Crystal; Symmetry; Functional; Result
Ti₃S₅; C2/c; r2SCAN; mean distance from the S site to its first shell of neighbours 2.444 Å
Rb₂NaTa₃Se₉; P-3m1; MS2; density of states within about 0.4 eV of the Fermi level 0.362 states/eV per atom